{"compound": "ordered CaMg0.5Zn3.5", "space_group": "P-4m2", "method": "r2SCAN meta-GGA", "elastic constant (C11) [GPa]": 65.1, "elastic constant (C12) [GPa]": 46.8, "elastic constant (C13) [GPa]": 51.9, "elastic constant (C33) [GPa]": 77.7, "elastic constant (C44) [GPa]": 29.8, "elastic constant (C66) [GPa]": 31.4}